DFT results

Within HSE06, CuCo₂IO₆ (space group R3, No. 146) is found to have a maximum site-projected spin moment of 2.701 μB.